{"formula": "ordered Rb2S0.5Se0.5", "sg": "P4/mmm", "case": "Cl_{S} defect, 25% Cl", "xc": "HSE", "theoretical widest DOS gap near the Fermi level EF [eV]": 2.353, "theoretical E_gap (HOMO-LUMO) [eV]": 0.000}
{"formula": "EuAg5", "sg": "P6/mmm", "case": "K_{Eu} defect, 1 in 6", "xc": "PET-OMat-S (machine-learned potential)", "energy of substitution [eV]": 1.02}
{"formula": "Cu2PtC6N8H6", "sg": "P-3m1", "case": "neutral v_{Cu} defect, 69-atom cell, from the pure elements", "xc": "r²SCAN", "remark": "doubtful: it includes the strain energy of another functional's geometry", "E_f [eV]": 2.30}
{"formula": "Ti2HfNb2C5", "sg": "R3m", "case": "Ta_{Nb} defect (site 2 of 2), 1 in 8", "xc": "r²SCAN", "average DOS within approximately ±0.4 eV of the Fermi level [states/eV per atom]": 0.253}
{"formula": "SrMgAu", "sg": "Pnma", "case": "(010) surface, 8.9 Å film", "xc": "GGA-PBEsol", "remark": "doubtful", "average DOS within approximately ±0.2 eV of the Fermi level [states/eV per atom]": 0.543}
{"formula": "Co2Pd3Ni(11-20) surface", "sg": "P3m1", "case": "7.9 Å film", "xc": "r²SCAN", "average nearest-neighbor distance ⟨dNN⟩ [Å]": 2.459, "slab thickness between the outermost nuclei [Å]": 6.889, "minimum distance between any two atoms [Å]": 2.314}
{"formula": "YPt2Al(11-20) surface", "sg": "R-3m", "case": "8.7 Å film", "xc": "r²SCAN", "average DOS within approximately ±0.2 eV of the Fermi level [states/eV per atom]": 0.532}
{"formula": "BaRh2GaAs", "sg": "I4mm", "case": "(100) surface, 6.3 Å film", "xc": "r²SCAN", "work function [eV]": 3.70}
{"formula": "Mg4Pt2GaGe(11-20) surface", "sg": "P-6m2", "case": "4.4 Å film", "xc": "HSE", "theoretical E_gap [eV]": 0.00}
{"formula": "Sr2PrSbO6", "sg": "P21/c", "case": "Rb_{Sr} defect, 25% Rb", "xc": "r²SCAN", "theoretical widest DOS gap near the Fermi level EF [eV]": 0.803, "theoretical E_gap (HOMO-LUMO) [eV]": 0.017}
{"formula": "KNaC2", "sg": "Pnma", "case": "Sr substituting for K, 1 in 8", "xc": "GGA-PBEsol", "net μ_spin per cell [μ_B]": 0.995, "maximum local spin moment [μ_B]": 0.098}
{"formula": "orthorhombic beryllium silicon nitride(010) surface", "sg": "Pna21", "case": "14.4 Å film", "xc": "GGA-PBEsol", "ionization energy [eV]": 6.42}
{"formula": "Tl2MnSnCl6(11-20) surface", "sg": "R-3", "case": "11.1 Å film", "xc": "SevenNet-0 (machine-learned potential)", "remark": "not the ground state", "specific surface energy [J m-2]": 0.06}
{"formula": "AgGa2AsSe2", "sg": "I-4m2", "case": "Sn_{Ga} defect, 1 in 10", "xc": "r2SCAN+D3(BJ)", "energy of substitution [eV]": 1.33}
{"formula": "MAX-phase Hf2AlC(10-10) surface", "case": "11.2 Å film", "xc": "GGA-PBEsol", "average DOS within approximately ±0.2 eV of the Fermi level [states/eV per atom]": 0.524}
{"formula": "yttrium disulfide(010) surface", "sg": "C2/m", "case": "8.5 Å film", "xc": "HSE", "electron affinity [eV]": 2.74}
{"formula": "hafnium triselenide", "sg": "P21/m", "case": "Mg_{Se} defect (site 3 of 3), 1 in 24", "xc": "N12", "remark": "doubtful: it includes the strain energy of another functional's geometry", "energy of substitution [eV]": 2.02}
{"formula": "scheelite-type barium tungstate", "xc": "HSE12s", "theoretical widest DOS gap near the Fermi level EF [eV]": 6.730, "theoretical E_gap (HOMO-LUMO) [eV]": 6.730}
{"formula": "Sn5Ge5Si2", "sg": "P3m1", "case": "Al substituting for Ge (site 1 of 5), 1 in 15", "xc": "r²SCAN", "theoretical E_gap (HOMO-LUMO) [eV]": 0.000}
{"formula": "BaCu2Si(100) surface", "sg": "Pmmn", "case": "4.2 Å film", "xc": "GGA-PBEsol", "average DOS within approximately ±0.2 eV of the Fermi level [states/eV per atom]": 0.696}
{"formula": "Mo3WOs2Te8", "sg": "P1", "xc": "PBEsol+U", "CBM effective mass [m_e]": 0.76}
{"formula": "Ta3Nb3PdPt", "sg": "R3", "xc": "GGA-PBEsol", "average DOS within approximately ±0.4 eV of the Fermi level [states/eV per atom]": 1.016, "excess enthalpy over a mechanical mixture of R32 Ta3Nb3Pt2 and R32 Ta3Nb3Pd2 [meV per atom]": -2.213}
{"formula": "BaTiNiAs2(100) surface", "sg": "I-4m2", "case": "8.0 Å film", "xc": "GGA-PBEsol", "maximum local spin moment [μ_B]": 0.412}
{"formula": "NbMnIrAl(110) surface", "sg": "F-43m", "case": "6.4 Å film", "xc": "GGA-PBEsol", "average DOS within approximately ±0.2 eV of the Fermi level [states/eV per atom]": 0.687, "spin polarisation near the Fermi level [%]": -21.78, "maximum local spin moment [μ_B]": 3.053}
{"formula": "Ga2SiGeO6", "sg": "P31m", "xc": "HSE", "ΔHf [eV atom⁻¹]": -2.00}
{"formula": "Sn2SSe2Te(110) surface", "sg": "Imm2", "case": "10.9 Å film", "xc": "N12", "average DOS within approximately ±0.2 eV of the Fermi level [states/eV per atom]": 0.301}
{"formula": "K2PdS2", "sg": "Pbam", "xc": "HSE", "unit-cell edge length a [Å]": 6.933, "unit-cell parameter b [Å]": 10.04, "lattice parameter c [Å]": 3.545, "mass density [g/cm^3]": 3.349, "average nearest-neighbor distance ⟨dNN⟩ [Å]": 2.734, "minimum distance between any two atoms [Å]": 2.367}
{"formula": "TaWMoP3", "sg": "P-6m2", "case": "Ag_{Mo} defect, 1 in 6", "xc": "r2SCAN+rVV10", "average DOS within approximately ±0.4 eV of the Fermi level [states/eV per atom]": 0.387}
{"formula": "palmierite-type strontium orthovanadate", "case": "Cu_{V} defect, 1 in 4", "xc": "r²SCAN", "remark": "doubtful: the cell's symmetry or starting geometry may have kept it from a lower structure", "average nearest-neighbor distance at the 4-coordinate dopant site [Å]": 1.767, "ΔV/V (per-atom volumes) [%]": -0.674}
{"formula": "AgCuF6(10-10) surface", "sg": "R-3", "case": "4.5 Å film", "xc": "r²SCAN", "remark": "doubtful", "maximum local spin moment [μ_B]": 0.000}
{"formula": "Ba2SrMgSi2", "sg": "Pmc21", "xc": "r²SCAN", "transverse wave speed cT in a polycrystalline solid [km/s]": 2.255, "elastic-constant Debye temperature TD [K]": 234.9}
{"formula": "delta-AuSn", "xc": "r²SCAN", "average DOS within approximately ±0.4 eV of the Fermi level [states/eV per atom]": 0.307}